First-principles data

crystal, symmetry, system, theory, result
Sc4BBrCl4, C2/m, "neutral V_Sc (next to 1 B and 5 Cl), simulation box of 30 atoms", DFT-HSE06, electronic density of states near the Fermi level (within about 0.4 eV) 0.208 states/eV per atom
IrBa8O2, P-1, -, TASK, electronic density of states near the Fermi level (within about 0.4 eV) 0.718 states/eV per atom
TiNi4Au, F-43m, "neutral Au vacancy, 24-atom cell", r2SCAN-L, electronic density of states near the Fermi level (within about 0.4 eV) 0.852 states/eV per atom
Cu3ZnAl2, Imma, "neutral Cu vacancy (14-fold site), 24-atom cell", DFT-PBEsol, electronic density of states near the Fermi level (within about 0.4 eV) 0.200 states/eV per atom
Ca2RhF8, C2/m, -, BEEF-vdW, electronic density of states near the Fermi level (within about 0.4 eV) 0.329 states/eV per atom; degree of spin polarisation around E_F -77.49 %; largest local spin magnetic moment μ_spin 0.655 μB
In3NiRh2Y3, P31m, "Sc_Y, sublattice concentration 1/9", HSE12, electronic density of states near the Fermi level (within about 0.4 eV) 0.460 states/eV per atom
B2 GaCo, Pm-3m, "Fe_Co, sublattice concentration 1/16", DFT-PBEsol, electronic density of states near the Fermi level (within about 0.4 eV) 0.570 states/eV per atom
YRuCo2Ga4, R-3m, "Zn substituting for Ga (13-fold site), 1 in 16", DFT-HSE06, electronic density of states near the Fermi level (within about 0.4 eV) 0.340 states/eV per atom
AlSc2Y, P4/mmm, "La_Y, sublattice concentration 1/8", r2SCAN+SOC, electronic density of states near the Fermi level (within about 0.4 eV) 1.172 states/eV per atom
GaZrSc2N, P4/mmm, -, r2SCAN+SOC, electronic density of states near the Fermi level (within about 0.4 eV) 0.491 states/eV per atom
AlPd14V, P4/mmm, "neutral vanadium on the Pd site (site 4 of 5), simulation box of 32 atoms", DFT-r2SCAN, electronic density of states near the Fermi level (within about 0.4 eV) 0.944 states/eV per atom; degree of spin polarisation around E_F 20.63 %; net spin magnetic moment per cell 4.317 μB; largest local spin magnetic moment μ_spin 1.567 μB
Ge3C4, Cm, -, DFT-HSE06, electronic density of states near the Fermi level (within about 0.4 eV) 0.134 states/eV per atom